First-principles data

We ran r2SCAN on Ba5Au6 (Cmmm) and found that its theoretical bandgap is 0.00 eV.
When Y8GeSi7 (C2) is calculated with r2SCAN, the bulk modulus K is 92 GPa.
We ran r²SCAN+U on Mn2TiO6 (P42/mnm) (element: O) and found that its O vacancy formation energy E_vac at the surface is -0.11 eV.
We ran B3LYP on Zn8Be8Ge15WN32 (P-4) and found that its formation energy per atom is -0.34 eV/atom.
When Ac2MgO4 (I4/mmm) is calculated with HSE06, the theoretical bandgap is 3.85 eV.
We ran r2SCAN on VW3C4 (P63/mmc) and found that its ρ is 13.47 g/cm³, its formation energy with respect to competing phases is 55 meV/atom, its energy of cohesion is 7.61 eV/atom and its density of states at the Fermi level is 0.25 per eV per atom.
When Lu8Nb8O31 (P1) is calculated with a fit to the RPA's screening (on r²SCAN's bands), the inverse screening length μ is 1.42 Å⁻¹.
We ran r²SCAN, with faces that a learned potential relaxed and DFT didn't on La3O (P63/mcm) and found that its formation energy of a 5 nm nanoparticle from MLIP-relaxed slabs (no DFT relaxation) is -1.231 eV/atom.